PBE predicts that Mn3NRh [#221] has a Poisson's ratio (Voigt–Reuss–Hill average) of 0.261, a polycrystalline longitudinal elastic wave velocity vl of 7.611 km/s, a vt (polycrystal) of 4.326 km/s and an elastic Debye temperature θD of 652.9 K.